{"formula": "Al6LiSc", "sg": "Fm-3m", "xc": "r2SCAN", "magnetization M [μ_B/atom]": 0.0}
{"formula": "BiBr2Sb", "sg": "C2/m", "xc": "r2SCAN+rVV10", "magnetization M [μ_B/atom]": 0.0}
{"formula": "Cl4CuSc", "sg": "Pc", "xc": "r2SCAN+D4", "magnetization M [μ_B/atom]": 0.0}
{"formula": "platinum pernitride (PtN2)", "sg": "Pa-3", "xc": "r2SCAN", "magnetization M [μ_B/atom]": 0.0}
{"formula": "CaPt3Si2", "sg": "P6/mmm", "xc": "PBE", "magnetization M [μ_B/atom]": 0.0}
{"formula": "H4Rh5Ta10", "sg": "P4_2/mnm", "xc": "r2SCAN+rVV10", "magnetization M [μ_B/atom]": 0.0}
{"formula": "BCsSe2", "sg": "Cmce", "xc": "r2SCAN+rVV10", "magnetization M [μ_B/atom]": 0.0}
{"formula": "Br13Cs2P3Zn10", "sg": "Pc", "xc": "r2SCAN+rVV10", "magnetization M [μ_B/atom]": 0.0}
{"formula": "Mn2SnS4", "sg": "Cmmm", "xc": "r2SCAN", "magnetization M [μ_B/atom]": 0.0}
{"formula": "lutetium bromide (LuBr3)", "sg": "P6_3/mmc", "xc": "r2SCAN+rVV10", "magnetization M [μ_B/atom]": 0.0}
{"formula": "CuScZnZr", "sg": "F-43m", "xc": "r2SCAN", "magnetization M [μ_B/atom]": 0.3}
{"formula": "DyIrSi3", "sg": "I4mm", "xc": "r2SCAN", "remark": "4f moments left out", "magnetization M [μ_B/atom]": 0.0}
{"formula": "Al2LaZn2", "sg": "I4/mmm", "xc": "r2SCAN", "magnetization M [μ_B/atom]": 0.0}
{"formula": "zinc-blende GeSi", "sg": "F-43m", "xc": "r2SCAN", "magnetization M [μ_B/atom]": 0.0}
{"formula": "Sr2ReO3N", "sg": "Immm", "xc": "r2SCAN", "magnetization M [μ_B/atom]": 0.0}
{"formula": "GaMoO4", "sg": "C2/m", "xc": "r2SCAN+rVV10", "magnetization M [μ_B/atom]": 0.0}
{"formula": "Mo3NaO10Rb", "sg": "Pnma", "xc": "r2SCAN", "magnetization M [μ_B/atom]": 0.0}
{"formula": "Na2Li4Br3Cl3", "sg": "P1", "xc": "r2SCAN", "magnetization M [μ_B/atom]": 0.0}
{"formula": "Be3Ti2Zn", "sg": "R-3m", "xc": "PBEsol", "magnetization M [μ_B/atom]": 0.4}
{"formula": "K4Cu3Sn20", "sg": "R3", "xc": "r2SCAN+rVV10", "magnetization M [μ_B/atom]": 0.0}
{"formula": "monoclinic silicon arsenide", "xc": "r2SCAN+rVV10", "magnetization M [μ_B/atom]": 0.0}
{"formula": "Al16Li6Pt7", "sg": "Fm-3m", "xc": "PBEsol", "magnetization M [μ_B/atom]": 0.0}
{"formula": "AuB2Ba2Ru2", "sg": "I4/mmm", "xc": "PBEsol", "magnetization M [μ_B/atom]": 0.0}
{"formula": "Al2Li2SeTe3", "sg": "C2", "xc": "r2SCAN+rVV10", "magnetization M [μ_B/atom]": 0.0}